PET-OMat-S (machine-learned potential) gives intermetallic RuPdCo (P3m1, trigonal) a formation energy of 0.10 eV per atom.